DFT results

| compound | symmetry | case | theory | result |
|---|---|---|---|---|
| NbMoW5 | Cm | +3% biaxial strain in the (001) plane | LDA | DOS within ~0.2 eV of EF 0.436 states/eV per atom |
| B19 MoIr | Pmma | - | LDA | DOS within ~0.2 eV of EF 0.652 states/eV per atom; mean Fermi speed 5.627 10⁵ m/s |